Calculations on Feᵢ in 4H-SiC (4H polytype, charge +1, spin 3/2, about C3v symmetry, nucleus: C with 4 Si at 1.89 to 1.94 Å and 1 Fe at 2.36 Å, 2.36 Å from the atom with the most spin, mean of 3 alike) with hybrid DFT (HSE06) yield a ¹³C hyperfine A-tensor eigenvalue closest to zero of 10.5 MHz, a ¹³C hyperfine tensor eigenvalue with the second-largest absolute value of 10.6 MHz, a largest-magnitude principal value of the ¹³C hyperfine tensor of 17.3 MHz and a core-polarization contribution to the ¹³C isotropic hyperfine coupling constant of -0.82 MHz.